r²SCAN on r²SCAN+rVV10 geometries predicts that a surface Ir atom (bonded to 9 Ir, and to O of the adsorbate; 0.1 Å above the adsorbate-free surface's top heavy atom; one of 2 alike) beside the adsorbed product of the step MoO2Cl2 → MoO2Cl* + Cl* on pristine Ir(111) (adsorbate coverage of 0.98 per nm²) (remark: the product may have lower forms) has a net Bader charge of the iridium atom in the ground state of 0.11 e and a final-state Bader charge of Ir, including the core-hole charge of -0.06 e.